Cu3VTe3Se (R3m) / r²SCAN / net magnetic moment μ: 0.00 μB per atom